DFT results

fluorine-terminated m-ZrO2(-111) with a F surface density of 18.0 nm⁻², reaction Zr* + 4 F* + PEt3(g) → Zr vacancy + ZrF4(PEt3)(g) at a top Zr atom (originally bonded to 6 F; already out on the surface, 6.4 Å from its lattice site), in a rebuilt form of the surface, 1.33 nm² cell
functional: rev-vdW-DF2//r2SCAN+rVV10
remark: not checked against measurements; the surface has many rebuilt forms, and lower ones may exist; the surface is metastable, as it has a lower form
overall energy of reaction per atom etched: 1.17 eV

amorphous W39Si23N38 with one added Bi atom, relaxed from the largest voids, mean over sites
functional: r2SCAN
remark: a learned potential made the glass
Bader charge of Bi at its equilibrium site: 0.74 e
atoms-in-molecules (AIM) volume of Bi at its stable site: 21.3 Å³
magnetic moment of Bi at its equilibrium site: 0 Bohr magnetons
distance from Bi to its nearest neighbor at rest: 2.42 Å

baddeleyite-type HfO2, Nb_{Hf}–Vac_{O} center, charge 0, spin 1/2, on the O site with 4 Hf at a mean 2.20 Å, about C1 symmetry, nucleus: Hf with 7 O at 2.04 to 2.26 Å, 3.32 Å from the atom with the most spin
functional: HSE06
Voronoi atomic spin population ρ: 0.001 electrons
d contribution to the site's PAW-sphere spin magnetisation: 0.001 electrons

KTaO3 in #221, cubic perovskite structure, in tension along [110], other stresses relaxed
functional: RPBE
remark: not checked against measurements; in r2SCAN an instability sets in before the peak
engineering tensile strain at peak stress: 35 %

amorphous InGaZnO4 with 6.9 OH per nm², band of the rock of CH3 bonded to C (the 2nd highest in wavenumber of 3 such; 2 modes per cell) at the reacting site before the step O-H* + O-SiH2(NHtBu)* → (O)2SiH2* + tBuNH2 (earlier: SiH2(NHtBu)2 binds at O-H and loses NHtBu as tBuNH2), 1.2 nm² cell
functional: PBEsol
remark: such values missed their lab check in r2SCAN+rVV10; one small patch, and a learned potential made the glass
ω_harm (intensity-weighted mean): 1014 cm-1

amorphous ternary oxide containing indium and gallium in a mole ratio of 1 to 5, O atom (bonded to 4 Ga; to 3 Ga without the defect; 3.78 Å from the defect) at an O vacancy (charge +2; the missing O was bonded to 3 Ga; nearest metals Ga at 2.0 Å, Ga at 2.0 Å, Ga at 2.3 Å, Ga at 2.8 Å and Ga at 3.0 Å)
functional: r2SCAN
remark: not checked against measurements; a learned potential made the glass; without the cell's charged background, about 0.2 eV higher per unit of positive charge; with the core hole its sign may differ
initial-state O 1s core-level binding energy shift relative to the O average in the defect-free film: -0.40 eV
O 1s binding energy shift in the initial-state approximation, relative to the same atom without the defect: 0.35 eV

non-crystalline In–Ga–Zn oxide with [In]:[Ga]:[Zn] = 1:2:1, O atom (bonded to 2 In and 2 Zn; 2.67 Å from the defect) at interstitial H (charge -1; as a hydroxyl; nearest metals Ga at 2.5 Å, Ga at 2.5 Å, Ga at 2.8 Å, In at 2.8 Å and In at 3.0 Å)
functional: r2SCAN
remark: not checked against measurements; a learned potential made the glass; it may ionize in a larger cell; metals trap two of the electrons, and in HSE06 such forms are almost never as stable as charge +1; includes a lasting rearrangement of the glass; without the cell's charged background, about 0.2 eV higher per unit of positive charge; with the core hole its sign may differ
initial-state O 1s core-level binding energy shift relative to the O average in the defect-free film: 0.22 eV
O 1s binding energy shift in the initial-state approximation, relative to the same atom without the defect: -0.60 eV

non-crystalline In–Ga–Zn oxide with [In]:[Ga]:[Zn] = 3:2:1, In atom (bonded to 6 O at 2.12 to 2.22 Å), defect-free, quenched sample 6
functional: HSE06 on r2SCAN geometries
remark: such values missed their lab check, which had only other elements; a learned potential made the glass
quadrupole coupling constant C_Q of ¹¹⁵In: -86 MHz

Cu(acac)2 adsorbed on Al/Cu-terminated η2-CuAl(001) (axes b < c < a), acac: acetylacetonate
functional: RPBE//rev-vdW-DF2
remark: the same calculation in rev-vdW-DF2 missed its lab check
adsorption energy E_ads (negative = bound): -2.29 eV
E_f (vs. Cu(s), CH4(g), H2O(g), H2(g)): 11.12 eV

CH3CH + O → CH2CH + OH reaction with all species adsorbed on Rh(100)
functional: rev-vdW-DF2
remark: a lower path, on which other bonds change too, may exist
d(C–H) at the transition state for the bond being cleaved: 1.33 Å
length of the forming H-O bond in the transition state: 1.28 Å
ν‡ (magnitude of the imaginary frequency, fixed slab): 1388 cm-1
net charge on the adsorbate at the saddle point (Bader partitioning): -0.72 e
zero-point energy correction to the forward activation energy: -0.11 eV

H* on EtCp-precovered Ir(211) (1.6 EtCp/nm²), 1.82 nm² cell
functional: RPBE//rev-vdW-DF2
remark: the same calculation in rev-vdW-DF2 missed its lab check on clean surfaces
formation energy referenced to gas-phase H2: -0.64 eV

rhombohedral LaAlO3, Vac_{O}–Vac_{O} center, charge +2, atom: Al with 5 O at 1.80 to 1.87 Å, 2.0 Å from the defect
functional: r2SCAN ΔSCF
remark: such values missed their lab check, which had only other elements
Al 2p core-level shift (CLS) referenced to the ideal bulk crystal: 0.07 eV
initial-state term of ΔE_B(Al 2p) (defective minus perfect crystal): 0.30 eV
final-state term of the Al 2p CLS (referenced to the defect-free bulk): -0.23 eV

β-Si3N4 in #176, Nb_{Si} defect, charge 0, spin 1/2, about Cs symmetry, nucleus: Si with 4 N at 1.69 to 1.77 Å, 2.97 Å from the atom with the most spin
functional: r2SCAN on HSE06 geometries
Voronoi atomic spin population ρ: 0.011 electrons

VSi2 in #180, C40 structure, in tension along [0001], other stresses relaxed
functional: r2SCAN
remark: run without spin, though a magnetic state lies lower at the highest stress
deformation energy ΔE at 1% strain in tension: 1.7 meV atom⁻¹
deformation energy ΔE at 2.5% strain in tension: 10.0 meV atom⁻¹
deformation energy ΔE at 5% strain in tension: 37.3 meV atom⁻¹
deformation energy ΔE at 7.5% strain in tension: 78.2 meV atom⁻¹
deformation energy ΔE at 10% strain in tension: 129.7 meV atom⁻¹
deformation energy ΔE at 12.5% strain in tension: 189.4 meV atom⁻¹

Si-doped α-Ga2O3 (R-3c) with 6.25% of the Ga sites substituted (2.6×10²¹ cm⁻³), periodic array of neutral dopants, at the undoped r2SCAN lattice, no spin-orbit coupling
functional: TASK on r2SCAN geometries
remark: not checked against measurements
impurity potential seen by electrons 1.91 eV from E_C at a crystal momentum transfer of 0.86 Å⁻¹ (rms matrix element × V_cell): 28 eV Å³

diamond (C), Ge_{C}–Mg_{C} center, net spin 1 μB at charge -1 and 0 μB at charge -2
functional: DD-r2SCAN
remark: it has rearranged away from the named sites; the pair isn't bound at some charges; such values missed their lab check
energy released on relaxing charge state -1 from the equilibrium geometry of charge state -2 to its own: 0.38 eV
HR factor, q = -1, starting at the q = -2 geometry: 6.0
effective mode energy in charge state -1, one-dimensional -1/-2 configuration coordinate: 63 meV
energy released on relaxing charge state -2 from the equilibrium geometry of charge state -1 to its own: 0.44 eV
HR factor, q = -2, starting at the q = -1 geometry: 6.5
effective mode energy in charge state -2, one-dimensional -1/-2 configuration coordinate: 67 meV